With HSE06, we obtain for interstitial P in In3AlAs4 in P-43m (an ordered alloy) a nearest-neighbour P–As distance, charge state +1 of 2.33 Å and a nearest-neighbour P–As distance, charge state 0 of 2.28 Å.